## Mg<sub>6</sub>TeSe<sub>5</sub> in C2/m
HSE06 results
heat of formation: -1.31 eV atom⁻¹

## Mg2CdZn5O8 in Pm
r²SCAN results
directionally averaged hole effective mass (harmonic mean): 0.728 mₑ
enthalpy of mixing ΔH<sub>mix</sub> from the Pm end members Mg<sub>3</sub>Zn<sub>5</sub>O<sub>8</sub> and Cd<sub>3</sub>Zn<sub>5</sub>O<sub>8</sub>: 2.088 meV/atom

## TlCl (001) in Fm-3m, film thickness 9.5 Å
HSE06 results
CBM depth below vacuum: 2.38 eV

## Ba<sub>2</sub>MgAu<sub>3</sub>Zn<sub>4</sub> in P-4m2, neutral native Ba interstitial (Ba<sub>i</sub>), supercell of 30 atoms
EV93 results
mean density of states in a window of roughly ±0.4 eV centred on E<sub>F</sub>: 0.520 states/eV per atom

## RbMnCl2Br in I4/mcm
PBEsol results
calculated widest DOS gap near the Fermi level E<sub>F</sub>: 2.265 eV
calculated electronic gap between occupied and empty levels: 2.265 eV

## FeSi-type RuGe, Ru-site Mn (Mn<sub>Ru</sub>), 1/16 substitution
LDA results
remark: doubtful: the moment doesn't fit the electron count, so bands are partly filled on this k-mesh
total spin magnetic moment of the cell: 3.861 μB
largest atomic spin magnetic moment: 2.962 μB

## Rb2NaTiF6 in Fm-3m
r²SCAN results
remark: doubtful: the cell's symmetry or starting geometry may have kept it from a lower structure
mean density of states in a window of roughly ±0.4 eV centred on E<sub>F</sub>: 0.420 states/eV per atom

## Ta<sub>2</sub>Mo<sub>3</sub>S<sub>5</sub>Se<sub>5</sub> in P1, Mo-site Sb (Sb<sub>Mo</sub>) (next to 4 S and 2 Se), 1/6 substitution
HSE06 results
remark: doubtful: it includes the strain energy of another functional's geometry
substitution energy E<sub>sub</sub>: 4.38 eV

## CrZrTaC<sub>3</sub> (010) in Imm2, film thickness 8.9 Å
r²SCAN+rVV10 results
magnetic moment: 0.39 μ_B/atom

## Mg<sub>2</sub>HfCu<sub>9</sub> in R-3m
BEEF-vdW results
mean density of states in a window of roughly ±0.4 eV centred on E<sub>F</sub>: 0.484 states/eV per atom

## Ta<sub>2</sub>Mo<sub>4</sub>C<sub>3</sub> in C2/m, neutral vacant C site (Vac<sub>C</sub>) (next to 2 Mo and 4 Ta), supercell of 27 atoms
rMS-RPBEl results
mean density of states in a window of roughly ±0.4 eV centred on E<sub>F</sub>: 0.520 states/eV per atom

## Ba<sub>5</sub>AuAg<sub>4</sub> (110) in P4/mmm, film thickness 11.3 Å
PBEsol results
calculated E<sub>g</sub>: 0.00 eV

## YCu<sub>3</sub>P<sub>2</sub> in P-1
HSE12s results
mean density of states in a window of roughly ±0.4 eV centred on E<sub>F</sub>: 0.182 states/eV per atom

## Hg<sub>2</sub>Sb<sub>12</sub>Se<sub>7</sub>Te<sub>14</sub> in R3, well-separated dopants
optB88-vdW results
calculated widest DOS gap near the Fermi level E<sub>F</sub>: 0.348 eV
calculated electronic gap between occupied and empty levels: 0.000 eV

## Ag2CoAlF7 in Imma, no. 74, neutral Ag vacancy (4-fold site), simulation box of 44 atoms
r²SCAN+rVV10 results
total spin magnetic moment of the cell: 13 μB
largest atomic spin magnetic moment: 2.874 μB

## Ti<sub>2</sub>ZnGe<sub>3</sub> (010) in Amm2, film thickness 7.3 Å
SG4 results
remark: doubtful: the cells may differ in a second way, such as a distortion that only some of them made, so their differences needn't come from the stated change
mean density of states in a window of roughly ±0.2 eV centred on E<sub>F</sub>: 0.699 states/eV per atom